Compound  Space group  System  experiment  Theory  Remark  Result
Rb2KInIBr3  Pm, no. 6  -  -  PBEsol  -  transverse acoustic velocity v_T in polycrystalline form 1.336 km/s; Debye temperature Θ_D from the average sound velocity 130.9 K
In4GaSb5  Imm2  -  Ga0.2In0.8Sb (alloy, F-43m): band gap 0.23 eV (polycrystal, 300 K, electrical and optical)  r2SCAN  doubtful: the gap is so narrow that the bands may be crossed or inverted  computed energy band gap 0.02 eV
PtAlSi  F-43m  -  -  HSE06  -  DOS near E_F (about ±0.2 eV) 0.282 states/eV per atom; average band velocity magnitude at E_F 10.66 10⁵ m/s
Mg2Cd4S5Se  Pmm2  -  -  PBEsol  -  m_h* (harmonic average over directions) 0.455 m_0
stannite Cu2ZnSiTe4  I-42m, no. 121  -  -  r2SCAN  -  ΔE_f -0.23 eV/atom
2H-Au  -  -  -  r2SCAN  doubtful  average band velocity magnitude at E_F 14.00 10⁵ m/s
InGaAlSb3  Cm, no. 8  -  -  PBEsol  doubtful: the gap is so narrow that the bands may be inverted  effective mass of electrons 0.02 m_0
Ni2PdSn  I4/mmm  on the lattice of Ni2AuSn  -  HSE06  -  DOS near E_F (about ±0.4 eV) 0.469 states/eV per atom
As4Se3  R-3m  -  -  rev-vdW-DF2  -  cell volume per atom 22.7 Å^3/atom
Nb4NiRu  P2/m  -  -  HSE06  -  DOS near E_F (about ±0.4 eV) 0.721 states/eV per atom
MgCdS2  P3m1  -2% uniaxial strain along [1-100]  -  RS-DDH  -  computed energy band gap 3.30 eV
MgSn4Se5  C2/m, no. 12  -  -  HSE06  -  computed energy band gap 0.31 eV
L12 PtNi3  -  -  -  HSE06  -  DOS near E_F (about ±0.4 eV) 0.439 states/eV per atom; spin polarization P close to the Fermi level -47.39 %; maximum local spin moment 0.973 μ_B
beta-BaHfP2O8  -  (0001) plane strained biaxially by +1.5%, remaining dimensions unchanged  -  revPBE0  -  computed energy band gap 6.85 eV
Sn4S2TeSe  Pm, no. 6  -  -  HSE06  doubtful: it includes the strain energy of another functional's geometry  energy of mixing ΔE_mix (reference states: Sn2STe and Sn2SSe, both in space group Pmn21) 4.171 meV per atom
ZrMoGe2Si2  C2/m, no. 12  -  -  PBEsol  -  DOS near E_F (about ±0.2 eV) 0.316 states/eV per atom; VRH shear modulus G 110.6 GPa; E_Hill 266.0 GPa; direction-averaged Drude plasma frequency 4.737 eV; direction-averaged ρλ 15.27 10⁻¹⁶ Ω m²; Voigt-Reuss-Hill Poisson ratio ν_VRH 0.202